rhombohedral InY3S6 (R3, rhombohedral) was studied in hybrid DFT (HSE06), where its calculated minimum direct band gap equals 3.120 eV and its hole effective mass (harmonic mean over directions) equals 0.722 mₑ.
Within hybrid DFT (HSE06), zincblende GaN (F-43m, cubic) (+3.6% shear deformation between [110] and [001]) is found to have a calculated minimum direct band gap of 2.865 eV. Experimentally, unstrained GaN (zincblende, F-43m) has a band gap of 3.3 eV (0 K, direct).
Within M06-SX, rhombohedral CdB2PbO6 (R-3, rhombohedral) ((10-10) in-plane biaxial strain of +2.4%, no out-of-plane cell relaxation) is found to have a calculated minimum direct band gap of 3.599 eV.
monoclinic AlGa4As3N2 (C2, monoclinic) (pressure: 12 GPa) was studied in DFT (PBEsol), where its calculated minimum direct band gap equals 0.915 eV.